LDA predicts that AgSe(010) surface (C2/c) (thickness t = 8.2 Å) has a workfunction of 5.24 eV.
PBEsol gives MoAs2(100) surface (C2/m) (thickness t = 11.8 Å) a workfunction of 4.55 eV.
rev-vdW-DF2 predicts that a 2D form of NbWS4 (Cm) (2-layer stack) has a workfunction of 6.11 eV.
PBE+D3(BJ) gives a sheet of PdTiMoS6 (Cm) (1 layer) (remark: doubtful) a workfunction of 5.66 eV.
PBE gives Hf3ZrCN3(11-20) surface (R3m) (thickness t = 8.1 Å) a workfunction of 3.22 eV.
r2SCAN gives WN(10-10) surface (P63mc) (thickness t = 9.9 Å) a workfunction of 4.87 eV. Measurements on WN (phase not stated) find a work function of 5 eV (capacitor top electrode material).
WC predicts that Ti2SiGe(100) surface (C2/m) (thickness t = 8.9 Å) has a workfunction of 3.76 eV.
r2SCAN gives Y2Re2AlSb(010) surface (Amm2) (thickness t = 4.2 Å) a workfunction of 3.72 eV.
vdW-DF-cx predicts that TiSi(010) surface (Cmmm) (thickness t = 8.4 Å) has a workfunction of 3.75 eV.
PBEsol predicts that MnFe2Ni9(0001) surface (P-3m1) (thickness t = 6.1 Å) has a workfunction of 5.17 eV.
AM05 gives CoNiSi2(001) surface (P21) (thickness t = 4.4 Å) a workfunction of 4.64 eV.
LDA predicts that a (001) film of NiSi (about 9 Å thick, with Ir for the outermost Ni) has a workfunction of 5.09 eV.
PBE+D4 predicts that the (11-20) surface of In2PSb (R-3m) (6.0 Å film) has a workfunction of 4.18 eV.
PBEsol gives a thin (111)-oriented layer of PtIn2 (approximately 15 Å thick, with Ga on the outermost In sites) a workfunction of 4.40 eV.
PBEsol gives a thin (111)-oriented layer of Cu (approximately 10 Å thick, with In on the outermost Cu sites) a workfunction of 3.27 eV.
PBE+D3(BJ) predicts that substitutional bismuth on the tellurium site in a sheet of Al2TeSe (1/9 substitution) (remark: doubtful) has a workfunction of 4.83 eV.